DFT results

Crystal	Symmetry	System	Method	Remark	Calculated bandgap [eV]	experiment
yttrium tantalum oxide (YTaO4)	No. 12	-	HSE06@PBE	-	5.6	YTaO4 (phase not stated): optical gap = 5.0 eV (luminescence excitation spectrum)
ScInN2	P-3m1	-	HSE	-	1.8	-
GaIn3Se2S2	No. 156	ε_biax = -4.5% in the (0001) plane	GLLB-SC	-	2.0	-
AlTaO4	Cmmm	-	GW (G0W0 from PBE)	-	3.5	-
cobalt hafnium zirconium silicide (Co4HfZrSi4)	No. 65	-	r²SCAN	-	0.0	-
ReMoS2Te2	No. 187	-	PBE+D3(BJ)	-	0.0	-
HgCdSSe	No. 156	-	PBE0	-	1.2	-
TiGeO4	No. 216	under 6 GPa	B3PW91	-	6.6	-
strontium lead titanium oxide (SrPbTi2O6)	No. 25	under 16 GPa	mBJ	-	2.7	Pb0.5Sr0.5TiO3 (alloy): optical gap = 3.55 eV (film)
ilmenite-type MnSnO3	R-3	-	r²SCAN	doubtful	1.0	-
CaCN2	No. 166	+2.4% strain along [11-20], no Poisson relaxation	SCAN	-	3.8	-
gallium aluminum antimonide (Ga2AlSb3)	No. 44	-3% uniaxial strain parallel to [100]	GLLB-SC	-	0.8	-